First-principles data

compound	symmetry	measured	theory	remark	result
rhombohedral LuRhF6	R-3	-	GGA-PBEsol	-	VRH shear modulus G 21.22 GPa; Young's modulus (Voigt–Reuss–Hill average) 41.38 GPa; C11 36.70 GPa; C12 -17.02 GPa; C13 14.06 GPa
Hf2Nb2CN3	Pmmm	-	PET-OMAD-S (machine-learned potential)	-	VRH shear modulus G 147.4 GPa; Young's modulus (Voigt–Reuss–Hill average) 373.2 GPa; Poisson's ratio from the Hill-averaged bulk and shear moduli 0.266; longitudinal wave velocity of the polycrystalline aggregate 6.445 km s⁻¹; speed of sound (shear waves, polycrystal) 3.640 km s⁻¹; Debye temperature derived from elastic moduli 539.8 K
MgHg3S3Te	Pmn21	-	GGA-PBEsol	-	VRH shear modulus G 14.69 GPa; Young's modulus (Voigt–Reuss–Hill average) 40.31 GPa; Poisson's ratio from the Hill-averaged bulk and shear moduli 0.372; longitudinal wave velocity of the polycrystalline aggregate 3.308 km s⁻¹; speed of sound (shear waves, polycrystal) 1.492 km s⁻¹
Ba2RuTaO6	Fm-3m	-	PET-OMat-S (machine-learned potential)	-	VRH shear modulus G 79.43 GPa; Young's modulus (Voigt–Reuss–Hill average) 204.8 GPa; C11 275.0 GPa; C12 105.7 GPa; C44 76.12 GPa; Poisson's ratio from the Hill-averaged bulk and shear moduli 0.289
trigonal Ru2TaNbN4	P3m1	-	SevenNet-l3i5 (machine-learned potential)	doubtful: it relaxed to a cell whose proportions differ from the given one's by over 8%	VRH shear modulus G 25.16 GPa; Young's modulus (Voigt–Reuss–Hill average) 72.68 GPa; C11 232.0 GPa; C12 166.7 GPa; C13 237.8 GPa; C33 449.4 GPa
MgCuPd2	P4/mmm	-	PET-OMat-S (machine-learned potential)	-	VRH shear modulus G 38.17 GPa; Young's modulus (Voigt–Reuss–Hill average) 103.4 GPa; C11 201.5 GPa; C12 55.58 GPa; C13 113.8 GPa; C33 117.9 GPa
tetragonal ScHfZnIn	P4mm	-	PET-OMat-S (machine-learned potential)	-	VRH shear modulus G 31.89 GPa; Young's modulus (Voigt–Reuss–Hill average) 84.93 GPa; C11 112.0 GPa; C12 60.74 GPa; C13 78.71 GPa; C33 95.44 GPa
monoclinic Ba3SrZn2P2Sb2	Pm	-	PET-OMat-S (machine-learned potential)	-	VRH shear modulus G 14.38 GPa; Young's modulus (Voigt–Reuss–Hill average) 36.82 GPa; Poisson's ratio from the Hill-averaged bulk and shear moduli 0.281; longitudinal wave velocity of the polycrystalline aggregate 3.200 km s⁻¹; speed of sound (shear waves, polycrystal) 1.767 km s⁻¹; Debye temperature derived from elastic moduli 181.4 K
tetragonal Ni2RhAl	P4/mmm	-	PET-OMat-S (machine-learned potential)	-	VRH shear modulus G 70.31 GPa; Young's modulus (Voigt–Reuss–Hill average) 187.8 GPa; C11 237.6 GPa; C12 198.8 GPa; C13 145.3 GPa; C33 261.5 GPa
hexagonal BaZnGa	P63/mmc	-	PET-OMat-S (machine-learned potential)	-	VRH shear modulus G 12.06 GPa; Young's modulus (Voigt–Reuss–Hill average) 32.10 GPa; C11 53.18 GPa; C12 30.75 GPa; C13 22.21 GPa; C33 37.46 GPa
monoclinic MgNb2O6	C2/m	-	SevenNet-0 (machine-learned potential)	-	VRH shear modulus G 40.67 GPa; Young's modulus (Voigt–Reuss–Hill average) 106.5 GPa; Poisson's ratio from the Hill-averaged bulk and shear moduli 0.309; longitudinal wave velocity of the polycrystalline aggregate 5.813 km s⁻¹; speed of sound (shear waves, polycrystal) 3.056 km s⁻¹; Debye temperature derived from elastic moduli 433.1 K
trigonal WNbC	P-3m1	-	PET-MAD-S 1.6 (machine-learned potential)	-	VRH shear modulus G 96.64 GPa; Young's modulus (Voigt–Reuss–Hill average) 258.4 GPa; C11 419.6 GPa; C12 170.8 GPa; C13 189.8 GPa; C33 437.6 GPa
triclinic BiTeH	P-1	-	r2SCAN+rVV10	-	VRH shear modulus G 12.07 GPa; Young's modulus (Voigt–Reuss–Hill average) 30.22 GPa; Poisson's ratio from the Hill-averaged bulk and shear moduli 0.252
InAl3N3As	Pm	-	PET-OMAD-S (machine-learned potential)	-	VRH shear modulus G 52.13 GPa; Young's modulus (Voigt–Reuss–Hill average) 137.6 GPa; Poisson's ratio from the Hill-averaged bulk and shear moduli 0.320; HV (empirical estimate) 7.872 GPa; longitudinal wave velocity of the polycrystalline aggregate 6.543 km s⁻¹; speed of sound (shear waves, polycrystal) 3.366 km s⁻¹
rock-salt LiBr	Fm-3m	shear modulus = 15.02 GPa (NaCl structure, polycrystal, 298 K, Voigt-Reuss-Hill average of single-crystal constants, from single-crystal elastic constants), Young's modulus = 37.67 GPa (NaCl structure, polycrystal, 298 K, Voigt-Reuss-Hill average of single-crystal constants, from single-crystal elastic constants), C11 = 39.4 GPa (single crystal, 298 K), C12 = 18.8 GPa (single crystal, 298 K), C44 = 19.3 GPa (rocksalt)	PET-OMAD-S (machine-learned potential)	-	VRH shear modulus G 19.05 GPa; Young's modulus (Voigt–Reuss–Hill average) 47.11 GPa; C11 53.88 GPa; C12 17.79 GPa; C44 19.74 GPa; frequency of the highest optical mode at Γ in the computed cell 211.0 cm^-1
tetragonal Mg2KGaS4	I-42m	-	PET-MAD-S 1.6 (machine-learned potential)	-	VRH shear modulus G 16.59 GPa; Young's modulus (Voigt–Reuss–Hill average) 43.98 GPa; C11 99.10 GPa; C12 41.97 GPa; C13 36.52 GPa; C33 33.13 GPa